With r2SCAN on HSE06 geometries, we obtain for the Sn(C)-B(C) associate in cubic diamond (C) (charge 0, spin 1/2, about C3v symmetry, nucleus: C with 4 C at 1.52 to 1.55 Å, 2.21 Å from the atom with the most spin, mean of 3 alike) a Voronoi atomic spin population ρ of 0.043 electrons.

With rev-vdW-DF2, we obtain for 6-layer WSe₂ stacked AbA BcB CaC BcB CaC BcB from bottom to top (stacking listed bottom to top, anions in uppercase) (remark: not checked against measurements; sensitive to the choice of valence shells) an interlayer spacing between layers 1 and 2 from the bottom (nearest atomic planes) of 3.184 Å, an interlayer spacing between layers 2 and 3 from the bottom (nearest atomic planes) of 3.183 Å, an interlayer spacing between layers 3 and 4 from the bottom (nearest atomic planes) of 3.184 Å, an interlayer spacing between layers 4 and 5 from the bottom (nearest atomic planes) of 3.183 Å and an interlayer spacing between layers 5 and 6 from the bottom (nearest atomic planes) of 3.182 Å.

Calculations on Ga on As's site next to Zn on Ga's site in zinc-blende GaAs (F-43m) (charge -1, atom: Ga with 3 Ga at 2.38 Å and 1 Zn at 3.07 Å, part of the defect) with r2SCAN ΔSCF (remark: such values missed their lab check, which had only other elements; one k-point can split like atoms by about 0.3 eV; less sure, as charge may have moved towards the hole) yield a ΔBE(Ga 2p) vs. defect-free bulk of -1.05 eV and a final-state contribution to the Ga 2p core-level shift relative to the perfect crystal of -0.27 eV.

With RPBE on rescaled r2SCAN geometries, we obtain for an additional F atom in a-Al₆₀Ti₄₀ (mean of the supercells, without zero-point correction) (remark: not checked against measurements; the chain of hops may not join up in DFT; for H in metallic glasses such barriers are mostly above the measured ones; a learned potential made the glass) an E_a for permeation from F₂(g) per atom of -1.71 eV and an energy barrier to diffusion E_diff of 1.35 eV.